Calculated properties

- In3GaAs4 [Pm-3m, no. 221]: rSCAN (remark: doubtful: it includes the strain energy of another functional's geometry) mixing energy relative to InAs and GaAs in the Fm-3m structure 29.04 meV atom⁻¹